Simulation summary

Within r²SCAN+rVV10, a free-standing (01-12)-cut membrane of corundum-structured Al2O3 (R-3c) comprising 8 cationic layers (Miller-indexed on a 4.8 × 4.8 × 13.0 Å cell, 2×2 surface supercell, no adsorbates, 1 La replacing Al per 97 Å² cell in the first subsurface cation layer) (remark: not checked against measurements) is found to have a dopant-induced mean bond-vector change of cation layer 7 (layers counted from the face near the dopants) of 0.00 Å and a dopant-induced mean bond-vector change of cation layer 8 (layers counted from the face near the dopants) of 0.00 Å.